DFT results

atomic H adsorbed on Ru(0001) precovered with 1.9 cod per nm², 1.59 nm² cell, cod: 1,5-cyclooctadiene by optB88-vdW//rev-vdW-DF2 (remark: the same calculation in rev-vdW-DF2 missed its lab check on clean surfaces; the clean surface's cell may differ in width) => change in adsorption energy from the clean surface (positive if weaker) 0.16 eV